DFT results

Formula, Space group, Theory, Remark, Result
AgTlTe, I4/m, r2SCAN+rVV10, -, magnetization M 0.00 μB/atom
ScYO3 (121), Pnma, "HSE06, as a correction to r2SCAN+rVV10", -, IP (HSE06) 7.41 eV; electron affinity χ of the lowest-energy surface calculated with HSE06 1.08 eV
Mn2B3, Cmcm, r2SCAN+rVV10, -, mean atomic volume 7.9 Å3/atom
In2MgGeN4 (001), I-42m, r2SCAN+rVV10, may be polar, surface energy per unit area 2.54 J/m2